First-principles data

With r2SCAN+rVV10//rev-vdW-DF2, we obtain for Ir3Si (I4/mcm) (remark: not checked against measurements) a Gibbs energy of formation, harmonic approximation, 200 °C of -0.397 eV/atom, a Gibbs energy of formation, harmonic approximation, 300 °C of -0.397 eV/atom and a Gibbs energy of formation, harmonic approximation, 400 °C of -0.397 eV/atom.
Calculations on Al$_{5}$Mo (P6$_{3}$22, hexagonal) with RPBE//rev-vdW-DF2 (remark: not checked against measurements) yield a Gibbs energy of formation, harmonic approximation, 200 °C of -0.210 eV/atom, a Gibbs energy of formation, harmonic approximation, 300 °C of -0.205 eV/atom and a Gibbs energy of formation, harmonic approximation, 400 °C of -0.200 eV/atom.
With optB88-vdW//rev-vdW-DF2, we obtain for MoF$_{6}$ (Pnma, orthorhombic) (remark: not checked against measurements; has imaginary modes) a harmonic formation free energy at 200 °C relative to solid Mo and gaseous F$_{2}$ at 1 bar of -2.330 eV/atom, a harmonic formation free energy at 300 °C relative to solid Mo and gaseous F$_{2}$ at 1 bar of -2.269 eV/atom and a harmonic formation free energy at 400 °C relative to solid Mo and gaseous F$_{2}$ at 1 bar of -2.208 eV/atom.
With optB88-vdW//rev-vdW-DF2, we obtain for B31 NiSi (remark: not checked against measurements) a Gibbs energy of formation, harmonic approximation, 200 °C of -0.422 eV/atom, a Gibbs energy of formation, harmonic approximation, 300 °C of -0.423 eV/atom and a Gibbs energy of formation, harmonic approximation, 400 °C of -0.423 eV/atom.
Calculations on Sc2Al (P63/mmc) with optB88-vdW//rev-vdW-DF2 (remark: not checked against measurements) yield a Gibbs energy of formation, harmonic approximation, 200 °C of -0.375 eV/atom, a Gibbs energy of formation, harmonic approximation, 300 °C of -0.374 eV/atom and a Gibbs energy of formation, harmonic approximation, 400 °C of -0.373 eV/atom.
With r2SCAN+rVV10//rev-vdW-DF2, we obtain for orthorhombic Co$_{2}$Si (remark: not checked against measurements) a Gibbs energy of formation, harmonic approximation, 200 °C of -0.346 eV/atom, a Gibbs energy of formation, harmonic approximation, 300 °C of -0.345 eV/atom and a Gibbs energy of formation, harmonic approximation, 400 °C of -0.344 eV/atom.
Calculations on NbI$_{4}$ (Cmc2$_{1}$, orthorhombic) with RPBE//rev-vdW-DF2 (remark: not checked against measurements) yield a harmonic formation free energy at 200 °C relative to solid Nb and gaseous I2 at 1 bar of -0.119 eV/atom, a harmonic formation free energy at 300 °C relative to solid Nb and gaseous I2 at 1 bar of -0.055 eV/atom and a harmonic formation free energy at 400 °C relative to solid Nb and gaseous I2 at 1 bar of 0.007 eV/atom.
With RPBE//rev-vdW-DF2, we obtain for cubic Laves phase Zn$_{2}$Hf (remark: not checked against measurements) a Gibbs energy of formation, harmonic approximation, 200 °C of -0.177 eV/atom, a Gibbs energy of formation, harmonic approximation, 300 °C of -0.173 eV/atom and a Gibbs energy of formation, harmonic approximation, 400 °C of -0.168 eV/atom.
With optB88-vdW//rev-vdW-DF2, we obtain for Mo$_{2}$N (I4$_{1}$/amd, tetragonal) (remark: not checked against measurements; has imaginary modes) a harmonic formation free energy at 200 °C relative to solid Mo and gaseous N$_{2}$ at 1 bar of -0.254 eV/atom, a harmonic formation free energy at 300 °C relative to solid Mo and gaseous N$_{2}$ at 1 bar of -0.229 eV/atom and a harmonic formation free energy at 400 °C relative to solid Mo and gaseous N$_{2}$ at 1 bar of -0.204 eV/atom.
With optB88-vdW//rev-vdW-DF2, we obtain for ZrF4 (P21/c) (remark: not checked against measurements) a harmonic formation free energy at 200 °C relative to solid Zr and gaseous F$_{2}$ at 1 bar of -3.591 eV/atom, a harmonic formation free energy at 300 °C relative to solid Zr and gaseous F$_{2}$ at 1 bar of -3.524 eV/atom and a harmonic formation free energy at 400 °C relative to solid Zr and gaseous F$_{2}$ at 1 bar of -3.457 eV/atom.
Calculations on AlZr$_{3}$ (Pm$\bar{3}$m, cubic) with rev-vdW-DF2 (remark: not checked against measurements) yield a Gibbs energy of formation, harmonic approximation, 200 °C of -0.295 eV/atom, a Gibbs energy of formation, harmonic approximation, 300 °C of -0.292 eV/atom and a Gibbs energy of formation, harmonic approximation, 400 °C of -0.289 eV/atom.
Calculations on Ti$_{3}$B$_{4}$ (Immm, orthorhombic) with RPBE//rev-vdW-DF2 (remark: not checked against measurements) yield a Gibbs energy of formation, harmonic approximation, 200 °C of -0.904 eV/atom, a Gibbs energy of formation, harmonic approximation, 300 °C of -0.899 eV/atom and a Gibbs energy of formation, harmonic approximation, 400 °C of -0.895 eV/atom.
Calculations on AlCu$_{3}$ (Pmmn, orthorhombic) with RPBE//rev-vdW-DF2 (remark: not checked against measurements) yield a Gibbs energy of formation, harmonic approximation, 200 °C of -0.185 eV/atom, a Gibbs energy of formation, harmonic approximation, 300 °C of -0.184 eV/atom and a Gibbs energy of formation, harmonic approximation, 400 °C of -0.184 eV/atom.
Calculations on Sc7P3 (P63mc) with r2SCAN+rVV10//rev-vdW-DF2 (remark: not checked against measurements; counts from a magnetic state of an element, which rev-vdW-DF2 finds nonmagnetic) yield a formation free energy at 200 °C with harmonic phonons, referenced to solid Sc and black phosphorus of -1.079 eV/atom, a formation free energy at 300 °C with harmonic phonons, referenced to solid Sc and black phosphorus of -1.077 eV/atom and a formation free energy at 400 °C with harmonic phonons, referenced to solid Sc and black phosphorus of -1.075 eV/atom.
With r2SCAN+rVV10//rev-vdW-DF2, we obtain for gamma-brass Zn$_{11}$Co$_{2}$ (remark: not checked against measurements) a Gibbs energy of formation, harmonic approximation, 200 °C of -0.056 eV/atom, a Gibbs energy of formation, harmonic approximation, 300 °C of -0.052 eV/atom and a Gibbs energy of formation, harmonic approximation, 400 °C of -0.048 eV/atom.
With r2SCAN+rVV10//rev-vdW-DF2, we obtain for Sc$_{7}$Cl$_{12}$ (R$\bar{3}$, rhombohedral) (remark: not checked against measurements; has imaginary modes; its phonons are doubtful; open d shells are described poorly without a U; counts from a magnetic state of an element, which rev-vdW-DF2 finds nonmagnetic) a harmonic formation free energy at 200 °C relative to solid Sc and gaseous Cl$_{2}$ at 1 bar of -1.895 eV/atom, a harmonic formation free energy at 300 °C relative to solid Sc and gaseous Cl$_{2}$ at 1 bar of -1.844 eV/atom and a harmonic formation free energy at 400 °C relative to solid Sc and gaseous Cl$_{2}$ at 1 bar of -1.793 eV/atom.
Calculations on MoO$_{2}$I$_{2}$ (C2/c, monoclinic) with optB88-vdW//rev-vdW-DF2 (remark: not checked against measurements; has imaginary modes; its phonons are doubtful) yield a formation free energy at 200 °C, harmonic approximation, from elemental solid Mo plus O$_{2}$ and I2 gases at 1 and 1 bar respectively of -1.115 eV/atom, a formation free energy at 300 °C, harmonic approximation, from elemental solid Mo plus O$_{2}$ and I2 gases at 1 and 1 bar respectively of -1.049 eV/atom and a formation free energy at 400 °C, harmonic approximation, from elemental solid Mo plus O$_{2}$ and I2 gases at 1 and 1 bar respectively of -0.983 eV/atom.
With rev-vdW-DF2, we obtain for Ti$_{3}$O$_{5}$ (C2/m, monoclinic) (remark: not checked against measurements) a harmonic formation free energy at 200 °C relative to solid Ti and gaseous O$_{2}$ at 1 bar of -2.837 eV/atom, a harmonic formation free energy at 300 °C relative to solid Ti and gaseous O$_{2}$ at 1 bar of -2.778 eV/atom and a harmonic formation free energy at 400 °C relative to solid Ti and gaseous O$_{2}$ at 1 bar of -2.719 eV/atom.
Calculations on anti-CdI2-type Ti$_{2}$O with rev-vdW-DF2 (remark: not checked against measurements) yield a harmonic formation free energy at 200 °C relative to solid Ti and gaseous O$_{2}$ at 1 bar of -1.761 eV/atom, a harmonic formation free energy at 300 °C relative to solid Ti and gaseous O$_{2}$ at 1 bar of -1.726 eV/atom and a harmonic formation free energy at 400 °C relative to solid Ti and gaseous O$_{2}$ at 1 bar of -1.690 eV/atom.
Calculations on MoP (P-6m2) with RPBE//rev-vdW-DF2 (remark: not checked against measurements) yield a formation free energy at 200 °C with harmonic phonons, referenced to solid Mo and black phosphorus of -0.631 eV/atom, a formation free energy at 300 °C with harmonic phonons, referenced to solid Mo and black phosphorus of -0.625 eV/atom and a formation free energy at 400 °C with harmonic phonons, referenced to solid Mo and black phosphorus of -0.620 eV/atom.
With RPBE//rev-vdW-DF2, we obtain for V6O13 (C2/m) (remark: not checked against measurements; its phonons are doubtful; open d shells are described poorly without a U) a harmonic formation free energy at 200 °C relative to solid V and gaseous O$_{2}$ at 1 bar of -1.876 eV/atom, a harmonic formation free energy at 300 °C relative to solid V and gaseous O$_{2}$ at 1 bar of -1.814 eV/atom and a harmonic formation free energy at 400 °C relative to solid V and gaseous O$_{2}$ at 1 bar of -1.751 eV/atom.
Calculations on Zn$_{22}$Hf (Fd$\bar{3}$m, cubic) with RPBE//rev-vdW-DF2 (remark: not checked against measurements) yield a Gibbs energy of formation, harmonic approximation, 200 °C of -0.038 eV/atom, a Gibbs energy of formation, harmonic approximation, 300 °C of -0.037 eV/atom and a Gibbs energy of formation, harmonic approximation, 400 °C of -0.037 eV/atom.
Calculations on gamma-CuBr (F-43m) with rev-vdW-DF2 (remark: not checked against measurements) yield a harmonic formation free energy at 200 °C relative to solid Cu and gaseous Br$_{2}$ at 1 bar of -0.232 eV/atom, a harmonic formation free energy at 300 °C relative to solid Cu and gaseous Br$_{2}$ at 1 bar of -0.202 eV/atom and a harmonic formation free energy at 400 °C relative to solid Cu and gaseous Br$_{2}$ at 1 bar of -0.173 eV/atom.
Calculations on Al$_{3}$Hf$_{5}$ (P6$_{3}$/mcm, hexagonal) with RPBE//rev-vdW-DF2 (remark: not checked against measurements; has imaginary modes) yield a Gibbs energy of formation, harmonic approximation, 200 °C of -0.294 eV/atom, a Gibbs energy of formation, harmonic approximation, 300 °C of -0.293 eV/atom and a Gibbs energy of formation, harmonic approximation, 400 °C of -0.292 eV/atom.